Calculated properties

| compound | system | theory | result |
|---|---|---|---|
| gaseous SeO2(OH)2⁺ | doublet, cation of: dihydroxodioxoselenium | ωB97X-D3(BJ) | shortest Se–O bond length (central atom to ligand) 1.569 Å; maximum centre-to-ligand Se–O distance 1.716 Å; smallest oxygen–selenium–oxygen angle 95 degrees; widest O–Se–O angle 120 degrees |
| gaseous Se(OEt)2⁺ | doublet, cation of: diethoxoselenium | ωB97X-D3(BJ) | shortest Se–O bond length (central atom to ligand) 1.688 Å; maximum centre-to-ligand Se–O distance 1.710 Å; ∠O–Se–O 100 degrees |